DFT results

RPBE//rev-vdW-DF2 run on reaction Ru(acac)3(g) + SiH4(g) → RuSi(s) + 3 CH3CHO(g) + 3 C2H4(g) + 3 CO(g) + 1/2 H2(g), acac: acetylacetonate (remark: this method missed its lab check, putting depositions too far uphill) finished: electronic contribution to the reaction energy = 2.36 eV, reaction free energy at 200 °C with each gas at 1 bar = -3.98 eV, reaction free energy at 300 °C with each gas at 1 bar = -5.20 eV, reaction free energy at 400 °C with each gas at 1 bar = -6.41 eV